Calculated properties

Compound; Symmetry; System; Theory; Remark; Result
monoclinic AlGaSe₂; Cm, #8; -; HSE06+D3; -; "density 4.181 g/cm³; mean distance to the nearest neighbour 2.436 Å; lattice constant a 6.519 Å; lattice constant b 11.29 Å; lattice constant c 8.529 Å; β of the conventional cell 104.8 °"
hexagonal Co₃Pd; P6̄m2, #187; spins ferromagnetic; DFT (r2SCAN); -; net moment 1.46 μB/atom
hexagonal Ba₂TlPCl₂; P6̄m2, #187; -1.5% uniaxial strain along [1-100]; DFT (r2SCAN); -; calculated band gap 0.80 eV
tetragonal SbSeO; I4/mmm, #139; -; hybrid DFT (HSE06); -; calculated smallest direct gap 0.632 eV
monoclinic Hg₄ZnSeTe₄; Cm, #8; -; DFT (r2SCAN); -; energy of formation -0.28 eV/atom
tetragonal ZrTiPd₂; P4/mmm, #123; -; DFT (PBEsol); -; "density of states within about 0.2 eV of the Fermi level 0.938 states/eV per atom; mean Fermi velocity 3.710 10⁵ m/s"
tetragonal Sc₃Rh₂Pt; P4/mmm, #123; -; DFT (r2SCAN); doubtful: the k-mesh, or the interpolation on it, may be too coarse; "lattice constant c 9.757 Å; density 8.748 g/cm³; shortest distance from Rh to its first shell of neighbours 2.794 Å; longest distance from Rh to its first shell of neighbours 2.798 Å"
C2F6Hg2O6Se2; P-1; at 1.5 GPa; r²SCAN+D4; -; mean electron mass 1.03 m_e